Calculated properties

PBEsol predicts that MnFe [Pm-3m] (ε_[111] = +1.5%, uniaxial) has a cell parameter a of 2.780 Å, a mass density of 8.565 g cm⁻³, a mean NN distance of 2.398 Å, a minimum distance from Fe to its nearest neighbors of 2.398 Å, a longest Fe–X distance (X = first-shell neighbor) of 2.437 Å and an average transverse strain of -0.335 %.
PBE+U predicts that La3SnVO8 [Cmcm] has a cell parameter a of 5.892 Å, a unit-cell edge length b of 17.95 Å and a c lattice constant of 7.931 Å.
r2SCAN+D3(BJ) gives NbWSSe3 [P3m1] a cell parameter a of 3.347 Å, a c lattice constant of 12.73 Å, a mass density of 7.334 g cm⁻³, a mean NN distance of 2.520 Å, a minimum distance from Nb to its nearest neighbors of 2.457 Å and a longest Nb–X distance (X = first-shell neighbor) of 2.588 Å.
rVV10 gives WMoTe4 [P2_1/m] a cell parameter a of 6.391 Å, a unit-cell edge length b of 3.562 Å, a c lattice constant of 14.20 Å, a mass density of 8.125 g cm⁻³, a mean NN distance of 2.786 Å and a lattice parameter β (conventional cell) of 91.62 °.
PBE predicts that SbGaS2Te [Imm2] has a cell parameter a of 7.356 Å, a unit-cell edge length b of 8.905 Å, a c lattice constant of 9.866 Å, a mass density of 3.939 g cm⁻³ and a mean NN distance of 2.464 Å.
PBE predicts that Y2Co12Ge7 [P-6] has a cell parameter a of 9.338 Å and a c lattice constant of 3.761 Å.
PBEsol predicts that α-Si3N4 (-3% (0001) biaxial strain) has a cell parameter a of 7.561 Å, a c lattice constant of 5.761 Å, a mass density of 3.267 g cm⁻³, a mean NN distance of 1.715 Å, a minimum distance from Si to its nearest neighbors of 1.704 Å and a longest Si–X distance (X = first-shell neighbor) of 1.744 Å. When unstrained Si3N4 (α, P31c) is measured, a = 7.76, c = 5.64 Å (powder, X-ray and electron diffraction) and the density is 3.184 g/cm³ (theoretical density from lattice constants).
r2SCAN gives InGa3N4 [P3m1] a cell parameter a of 3.267 Å, a c lattice constant of 10.72 Å, a mass density of 6.370 g cm⁻³ and a mean NN distance of 1.962 Å.
PBE+D3(BJ) gives Mo4S4Se3Te [P3m1] (+2.25% (0001) biaxial strain) a cell parameter a of 3.309 Å, a c lattice constant of 24.80 Å, a mass density of 6.189 g cm⁻³, a mean NN distance of 2.477 Å, a minimum distance from S to its nearest neighbors of 2.417 Å and a longest S–X distance (X = first-shell neighbor) of 2.429 Å.
PBE+D3(BJ) gives MoReS2Se2 [Cm] (ε_[010] = -1.6%, uniaxial) a cell parameter a of 25.59 Å, a unit-cell edge length b of 3.120 Å, a c lattice constant of 5.561 Å, a mass density of 7.715 g cm⁻³, a mean NN distance of 2.425 Å and a minimum distance from Mo to its nearest neighbors of 2.388 Å.
PBEsol gives TiV2RuO6 [R3] a cell parameter a of 4.882 Å, a c lattice constant of 14.42 Å, a mass density of 5.807 g cm⁻³, a mean NN distance of 1.954 Å, a minimum distance from Ti to its nearest neighbors of 1.927 Å and a longest Ti–X distance (X = first-shell neighbor) of 2.061 Å.
r2SCAN gives Ti2N2O [Cmc2_1] (-1% (100) biaxial strain) a cell parameter a of 10.14 Å, a unit-cell edge length b of 5.957 Å, a c lattice constant of 5.380 Å, a mass density of 2.856 g cm⁻³, a mean NN distance of 1.850 Å and a minimum distance from N to its nearest neighbors of 1.897 Å.
PBE gives LiTaO3 [C2/c] (-2% biaxial strain in the (100) plane) a cell parameter a of 5.687 Å, a unit-cell edge length b of 8.695 Å, a c lattice constant of 9.783 Å, a mass density of 6.490 g cm⁻³, a mean NN distance of 1.963 Å and a minimum distance from Li to its nearest neighbors of 1.967 Å. As measured, unstrained LiTaO3 (trigonal (3m), R3c) has a density of 7.46 g/cm³ (single crystal).
PBEsol gives YInN2 [P-3m1] a cell parameter a of 3.381 Å, a c lattice constant of 16.29 Å, a mass density of 7.162 g cm⁻³, a mean NN distance of 2.372 Å, a minimum distance from In to its nearest neighbors of 2.358 Å and a longest In–X distance (X = first-shell neighbor) of 2.360 Å.
PBEsol gives LuAlO3 [R3c] (+0.8% biaxial strain in the (0001) plane) a cell parameter a of 5.261 Å, a c lattice constant of 12.66 Å, a mass density of 8.207 g cm⁻³, a mean NN distance of 1.948 Å, a minimum distance from Lu to its nearest neighbors of 2.195 Å and a lattice strain perpendicular to the (0001) planes of -0.678 %. When unstrained LuAlO3 (perovskite, Pnma) is measured, the density is 8.34 g/cm³ (single crystal).
PBE predicts that Co4B3 [C2/c] has a cell parameter a of 6.296 Å, a unit-cell edge length b of 4.905 Å, a c lattice constant of 7.655 Å, a mass density of 7.670 g cm⁻³, a mean NN distance of 1.964 Å and a lattice parameter β (conventional cell) of 100.8 °.